gas-phase reaction Ru(EtCp)(dmpd) + Si(NH2)4 → Ru(NHSi(NH2)3)(EtCp) + Hdmpd, second reactant: a molecular model of an amino group; surface modeled: silicon nitride; Hdmpd: 2,4-dimethyl-1,3-pentadiene, dmpd: 2,4-dimethylpentadienyl / ωB97X-D3(BJ) / r(Ru–C) of the reacting bond in the first reactant: 2.13 angstrom / Mayer's bond order for the reacting ruthenium-carbon bond in the first-listed reactant: 2.96 / Hirshfeld stockholder charge of the first reactant's ruthenium atom: 0.34 e / R_H–N (reacting bond in reactant 2): 1.01 angstrom / MBO(H–N) for the reacting bond in the second reactant: 0.95
amorphous SiO2 surface with an OH density of 4.1 nm⁻², (ethylcyclopentadienyl)(pyrrolyl)ruthenium adsorbed on a full inhibitor layer of bis(dimethylamino)dimethylsilane (bound by SiMe2(NMe2)2 + H* → SiC4H12N* + C2H7N; 2.1 per nm²), less one molecule per cell,, surface cell area 1.45 nm² / transition-state theory on rev-vdW-DF2//r2SCAN+rVV10 (remark: not checked against measurements; one patch of a glass that a learned potential made; the reference layer relaxed to a lower form; the slab has a lower form; with estimated vibrations) / Arrhenius activation energy of molecular desorption at 250 °C: 0.90 eV / log10 k_des (k_des in s⁻¹) for desorption of the intact molecule at 150 °C: 7.2 / log10 k_des (k_des in s⁻¹) for desorption of the intact molecule at 250 °C: 9.3 / log10 k_des (k_des in s⁻¹) for desorption of the intact molecule at 350 °C: 10.7
amorphous multicomponent oxide with In, Ga and Zn cations in a mole ratio of 1:2:1, Ga atom (neighbours O at 1.84, 1.85 and 1.88 Å; H at 1.56 Å; nearest metal Ga at 3.09 Å; 1.56 Å from the defect) at an O vacancy holding one H (charge -1; as H on metal; the missing O was bonded to 1 In, 1 Ga and 1 Zn; nearest metals Ga at 1.7 Å, In at 2.1 Å, Zn at 2.5 Å, Ga at 2.9 Å and Ga at 3.1 Å) / r²SCAN (remark: such values missed their lab check; a learned potential made the glass; it may ionize in a larger cell; metals trap two of the electrons, and in HSE06 such forms are almost never as stable as charge +1) / NQCC C_Q for Ga-71: 15.6 MHz / quadrupolar asymmetry parameter ηQ: 0.63
H_i near the SiO2/Si0.75Ge0.25(110) interface, Si0.75Ge0.25 coherently strained to Si, z = 5.2 Å into a-SiO2 (z = 0 at interface 2), nearest bonded atoms 1 O at q = +1 and 1 Si at q = -1 / HSE06 (remark: one site in one model; its depth differs with its charge; this method missed its lab check) / effective correlation energy U_eff at charge state 0: -1.34 eV
reaction CHCHCHCCH* → CHCHCCH* + CH* on Si-terminated IrSi(011) (axes b < a < c) / r2SCAN+rVV10//rev-vdW-DF2 (remark: not checked against measurements) / surface reaction energy ΔE, each adsorbate in its own cell: 0.64 eV
isolated slab with 6 metal-atom layers built from bulk P42/nmc ZrO2 in the (001) orientation, 2 adsorbed NH3 per face per 26 Å² surface unit cell, indices based on a 3.6 × 3.6 × 5.2 Å unit cell / r2SCAN+rVV10 (remark: not checked against measurements; it may have no barrier to the lower form; only metastable) / avg. cation Bader charge, cation layer no. 1 from surface, avg. of both faces: 2.64 e / avg. cation Bader charge, cation layer no. 2 from surface, avg. of both faces: 2.67 e / avg. cation Bader charge, cation layer no. 3 from surface, avg. of both faces: 2.68 e
NiAl (CsCl structure) Σ3 (112)[1-10] STGB containing Cu substituted for Ni, segregant areal density 1.24 nm^-2 / PBEsol + Landauer transport (remark: the same calculation in r2SCAN missed its lab check on pure metals' clean boundaries; may not be converged) / solute-induced increase in specific grain boundary resistance: 0.006 fΩ m² / areal resistance: 0.287 fΩ m² / average probability of electron reflection: 23.1 % / Landauer–Büttiker conductance per unit area: 0.8077 ×10¹⁵ S/m²
the (111) surface of monoclinic (P21/c) Hf0.5Zr0.5O2, bare, lowest termination found / r2SCAN+rVV10 (remark: not checked against measurements) / surface energy: 1.64 J/m²
freestanding (11-20)-oriented film of wurtzite AlN (P63mc, 7 cation layers thick), uncovered surfaces / r2SCAN+rVV10 (remark: this method missed its lab check) / deviation of the cation interplanar spacing d_1,2 from its bulk value (planes indexed from the surface, averaged over the two film surfaces): -15.0 % / deviation of the cation interplanar spacing d_2,3 from its bulk value (planes indexed from the surface, averaged over the two film surfaces): 3.8 % / deviation of the cation interplanar spacing d_3,4 from its bulk value (planes indexed from the surface, averaged over the two film surfaces): -0.6 %
CH3Br adsorbed on Al-terminated Al3Ti(110) / optB88-vdW//rev-vdW-DF2 (remark: the same calculation in rev-vdW-DF2 missed its lab check) / energy of adsorption (negative = exothermic): -0.40 eV / E_f [CH4(g)/HBr(g)/H2(g) reference]: 0.33 eV
an extra Mo atom in phosphosilicate glass with one P to eight Si, charge +1, mean over cells' lowest sites / r²SCAN (remark: this method missed its lab check; the glass is a bond-switching model) / NN distance around Mo: 1.91 angstrom
gas-phase dissociation Co(MeCp)(CO) → Co(MeCp) + CO / ωB97M-V//ωB97X-D3(BJ) (remark: not checked against measurements; far from the other functionals) / bond strength (BDE, 0 K): 1.82 eV